formula; symmetry; case; theory; remark; result
Ti3GaC; Pm-3m; -1.5% biaxial strain parallel to (001); DFT (PBEsol); -; "density of states within about 0.2 eV of the Fermi level 0.600 states/eV per atom; energy relative to the unstrained cell 8.126 meV/atom; mean in-plane stress, positive in tension -6.436 GPa"
PtPdHgIn; Pmmm; -; DFT-LDA; -; "density of states within about 0.2 eV of the Fermi level 0.449 states/eV per atom; mean Fermi velocity 6.578 10⁵ m/s"
full-Heusler CrCo2Ge; -; -4.5% biaxial strain parallel to (110); PET-OMat-S (machine-learned potential); -; volume 11.2 Å³/atom
ordered Hg0.5Zn0.5O; R-3m; -2.4% biaxial strain parallel to (10-10); hybrid DFT (HSE06); doubtful: a label or description may not fit the structure that was computed; volume 13.1 Å³/atom
SrAg2Te2; C2/c; -; GW (G0W0 from r2SCAN); -; theoretical smallest direct gap 2.037 eV
Fe3Pt4In; Pmmm; -; hybrid DFT (HSE06); doubtful: it includes the strain energy of another functional's geometry; energy of formation -0.53 eV/atom
TiNb2; Cmcm; +1% biaxial strain parallel to (100); SevenNet-l3i5 (machine-learned potential); -; volume 17.9 Å³/atom
CTe2; Ibam; at 6 GPa; HSE06+D3(BJ); -; theoretical band gap 0.00 eV
MgBeHg4S6; Cm; -; DFT (PBEsol); -; hole mass (harmonic mean over directions) 0.320 m_e
ordered K0.5Na0.5TaO3; Amm2; +1.5% biaxial strain parallel to (100); DFT (PBEsol); doubtful; mean in-plane stress, positive in tension 5.118 GPa
CaCdMn8As4; P2/m; -; hybrid DFT (HSE06); -; "density of states within about 0.4 eV of the Fermi level 0.248 states/eV per atom; spin polarisation near the Fermi level -26.96 %; largest spin moment on one atom 4.184 μB"
Li3BiO4; I-43m; -; DFT (PBEsol); -; volume 10.2 Å³/atom
HfRhSn; Pnma; -; DFT (PBEsol); -; volume 18.7 Å³/atom
LiCd2AlTe4; I-42m; -; DFT (r2SCAN); -; energy of formation -0.71 eV/atom
ordered Hf0.5Zr0.5CuGa; P-6m2; 50% unlike-species pairs, P-6m2 ordering; PET-OMAD-S (machine-learned potential); -; volume 15.9 Å³/atom
neptunium trichloride; P6_3/m; -; PBEsol+U; -; largest spin moment on one atom 4.040 μB
TaTiNbW4Cr; R-3m; 0% unlike-species pairs, R-3m ordering; DFT (PBEsol); -; volume 15.6 Å³/atom
TiMo5Ir2; P-4m2; -; hybrid DFT (HSE06); -; density of states within about 0.2 eV of the Fermi level 0.556 states/eV per atom
Fr3RbAg4; Pmmm; -; DFT (PBEsol); -; bulk modulus 10 GPa
Cs2CeI6; Fm-3m; -; LDA+U; -; theoretical smallest direct gap 0.782 eV
ordered K0.5Na0.5AlGe; P4mm; 6 GPa; rev-vdW-DF2; -; volume 20.8 Å³/atom
BiInS3; R3m; lattice fixed to that of BiInSe3; r2SCAN+D3(BJ); doubtful; hole mass (harmonic mean over directions) 1.119 m_e
Mo5CoPd3Pt; Pmm2; lattice fixed to that of Cu5CoPd3Pt; DFT (r2SCAN); -; "mean distance to the nearest neighbour 2.568 Å; mean distance from the Mo site to its 12 nearest neighbours 2.645 Å"
Au5Zn; P-62m; -; HSEsol; -; theoretical band gap 0.00 eV